Simulation summary

cubic BN (F-43m) with Se at 3.12% of the N positions and a dopant density of 2.7 × 10²¹ /cm³, periodic dopants in charge state q = 0, undoped lattice parameters from r2SCAN, w/o SOC; r2SCAN (remark: not checked against measurements); free-electron density normalized to the dopant density (n/N_dop): 1